Computed values

formula & space group & theory & remark & formation energy [eV per atom] & lab value \\
\hline
ScInGaAl₃P₆ & P3, no. 143 & DFT (r2SCAN) & - & -0.7 & - \\
LuRhF₆ & R-3, no. 148 & DFT (r2SCAN) & - & -3.0 & - \\
TiV3 & Cmcm & PET-OMat-S (machine-learned potential) & - & 0.1 & - \\
LuZr2NbO8 & I-4 & DFT-PBEsol & - & -3.3 & - \\
alpha-cristobalite GeO₂ & P4₁2₁2, no. 92 & SevenNet-0 (machine-learned potential) & - & -1.7 & GeO2 (phase not stated): formation enthalpy = -131.7 kcal/mol, or -1.904 eV/atom (298 K) \\
InAl₄N₂Sb₃ & R3m, no. 160 & PET-OMat-S (machine-learned potential) & - & 0.0 & - \\
Zr₂CN & P4mm, no. 99 & SevenNet-l3i5 (machine-learned potential) & - & -1.3 & - \\
Re3SnS6Se2 & P3m1 & r²SCAN+D3(BJ) & - & -0.3 & - \\
Ca₂MnO₃ & Immm, no. 71 & hybrid DFT (HSE06) & - & -2.5 & - \\
ordered CaMg₀.₅Zn₁.₅ & R-3m, no. 166 & DFT-PBEsol & - & -0.2 & - \\
ReIn & P6/mmm, no. 191 & LAK & doubtful: it includes the strain energy of another functional's geometry & 0.3 & - \\
GeGaSbSe & P3m1 & rVV10 & - & -0.2 & - \\
TaCoGe & P4/nmm, no. 129 & hybrid DFT (HSE06) & - & -0.3 & - \\
BSF & P3m1, no. 156 & SOGGA & doubtful: it includes the strain energy of another functional's geometry & -1.5 & - \\
SrNi3Si2 & P6/mmm & DFT (r2SCAN) & - & -0.5 & - \\
Sc₂Ir₃Zn & P-3m1, no. 164 & hybrid DFT (HSE06) & - & -0.9 & - \\
AcZn2PAsN3 & Cm & DFT (r2SCAN) & - & -0.7 & - \\
Cd4HgS5 & I-4 & PET-OMAD-S (machine-learned potential) & - & -0.5 & - \\
NaRhS₂ & P-3m1, no. 164 & RPA@r²SCAN & - & -1.0 & - \\
GaPOSe₃ & P1, no. 1 & DFT-PBEsol & - & -0.7 & - \\
Fe₂Ni₂Al & R-3m, no. 166 & SevenNet-0 (machine-learned potential) & - & -0.3 & - \\
LiCu3SSe & P3m1 & r²SCAN+SOC & - & -0.4 & - \\
Sc₃RhGa₂ & P4/mmm, no. 123 & DFT (r2SCAN) & - & -0.8 & - \\
rocksalt BeTe & - & r²SCAN+D3(BJ) & - & 0.1 & - \\